Calculated properties

We ran HSEsol on the (100) surface plane of W2IrRh [I4/mmm, No. 139] (7.7 Å thick) (remark: doubtful: it includes the strain energy of another functional's geometry) and found that its surface energy is 3.92 J m-2.
We ran DFT (r2SCAN) on Cs2Rb2AgAu3S2Se2 [P1, No. 1] and found that its formation energy from the elements is -0.86 eV per atom.
When a neutral phosphorus monovacancy (site 5 of 5) in In2Al4P5As [P3m1, No. 156] (supercell size: 48 atoms, reference: pure elements) is calculated with MACE-MPA-0 (machine-learned potential), the formation enthalpy is 1.81 eV.
We ran DFT (PBEsol) on RhPdBi4 [P4/mmm, No. 123] and found that its frequency of the lowest Γ-point optical mode (negative values denote imaginary frequencies) is 50.33 1/cm.
We ran vdW-DF3-opt1 on ZrTiSe4 [P2/m, No. 10] and found that its D(E) averaged from about 0.4 eV below to about 0.4 eV above EF is 0.288 states/eV per atom.
We ran DFT (r2SCAN) on a neutral lithium monovacancy in Cs2LiYI6 [Fm-3m, No. 225] (40-atom supercell) and found that its mean outward relaxation of the nearest neighbours around the defect is 0.023 Å and its maximum atomic displacement in the host lattice is 0.038 Å.
We ran r2SCAN+rVV10 on a neutral hydrogen monovacancy (10-fold site) in La2PoH4 [R-3m, No. 166] (supercell size: 49 atoms, reference: pure elements) and found that its formation enthalpy is 1.20 eV.
When Mo substituting for Ta in K2TaRuO6 [Fm-3m] (1 in 4) is calculated with TM (remark: not the ground state; doubtful: it includes the strain energy of another functional's geometry), the ΔE_sub is 2.46 eV.
We ran HSE03 on the (001) surface plane of MgRuO4 [P2/c, No. 13] (5.0 Å thick) (remark: doubtful: it includes the strain energy of another functional's geometry) and found that its surface energy is 0.52 J m-2.
When copper at the tin position in SnSe [I4/m, No. 87] (1/12 substitution) is calculated with DFT (r2SCAN), the calculated max. energy gap near EF is 1.020 eV and the calculated energy gap between occupied and unoccupied states is 0.000 eV. Measurements on undoped SnSe (orthorhombic distorted rock salt) find a band gap of 0.9 eV (300 K, indirect).
When the (010) surface plane of Pb3SnSSe3 [Cm, No. 8] (10.6 Å thick) is calculated with hybrid DFT (HSE06), the calculated direct band gap is 1.237 eV.
When the (100) surface plane of La3Zn2Ga [Cmmm, No. 65] (10.5 Å thick) is calculated with hybrid DFT (HSE06), the D(E) averaged from about 0.2 eV below to about 0.2 eV above EF is 0.580 states/eV per atom.
When a neutral Zn-on-Si antisite in Y3PdZn3Si2 [P31m] (27-atom cell, from the pure elements) is calculated with DFT (PBEsol), the formation enthalpy is 1.14 eV.
When TiCrN2 [P-3m1, No. 164] is calculated with DFT (r2SCAN) (remark: not the ground state), the unit-cell parameter a is 2.983 Å and the lattice constant c is 14.43 Å.
When a neutral Sc vacancy in a sheet of ScInS3 (20-atom cell) is calculated with DFT (r2SCAN) (remark: doubtful: the cell, or its vacuum, may be too small for this result), the VBM depth below vacuum is 6.65 eV.
We ran r2SCAN+D3(BJ) on Zr substituting for Y in YAl6 [P4/nbm] (1 in 4) (remark: doubtful: it includes the strain energy of another functional's geometry) and found that its ΔE_sub is 0.78 eV.
When arsenic at the phosphorus position (next to 3 Ru and 6 Zr) in ZrRuP [P31m, No. 157] (1/9 substitution) is calculated with DFT (PBEsol), the ΔE_sub is 0.82 eV.
We ran hybrid DFT (HSE06) on La2Y2Ge2O [I4/mmm, No. 139] (remark: doubtful: the average over energy may be far from the value at the Fermi level itself, and can even change the other way) and found that its D(E) averaged from about 0.4 eV below to about 0.4 eV above EF is 0.638 states/eV per atom.
When TiWO5 [Pmm2, No. 25] is calculated with DFT (PBEsol), the D(E) averaged from about 0.4 eV below to about 0.4 eV above EF is 0.119 states/eV per atom.
When the (110) surface plane of Ir2ZnAl [Fm-3m, No. 225] (8.5 Å thick) is calculated with DFT (r2SCAN), the surface energy is 2.31 J m-2.
We ran MACE-MPA-0 (machine-learned potential) on Ti2GaSnGe2 [P1, No. 1] and found that its S-wave velocity of the polycrystalline material is 3.247 km/s and its elastic Debye temperature θD is 415.6 K.
We ran DFT (r2SCAN) on the (100) surface plane of Ga2BN3 [Imm2, No. 44] (8.8 Å thick) and found that its electron affinity χ is 3.28 eV.
We ran SevenNet-l3i5 (machine-learned potential) on Sc2InSe [R-3m, No. 166] and found that its volume is 22.0 Å³/atom.
We ran DFT (PBEsol) on Rb3KGa4H4 [Pm, No. 6] and found that its ΔE_mix vs. R-3m KGaH and R-3m RbGaH is 1.007 meV per atom.